Within HISS, an oxygen vacancy paired with silicon on the hafnium site in monoclinic HfO2 (3-fold Hf-coordinated O site, mean distance 2.08 Å, total magnetic moment 1 μB for q = +1 and 0 μB for q = 0, metastable configuration for q = +1) (remark: one charge is never the lowest (negative U); such values missed their lab check) is found to have a vertical emission energy if radiative (electron capture at charge +1) of 0.88 eV and a vertical photoionization energy (electron release from charge 0) of 4.13 eV.

La on Zr's site next to a vacancy of O in HfZrO4 [Pc] (on the O site with 1 Hf + 2 Zr neighbours at a mean 2.11 Å, net spin 0 μB at charge +1 and 1 μB at charge 0) was studied in HSE06 hybrid DFT (remark: such energies were too low in their lab check), where its vertical emission energy if radiative (electron capture at charge +1) equals 0.55 eV and its vertical photoionization energy (electron release from charge 0) equals 2.77 eV.